Computed values

- MgZn2-type GdRu2: r2SCAN total magnetic moment per atom 2.08 μB/atom; vs experiment: saturation moment per atom 2.12 μB (C14)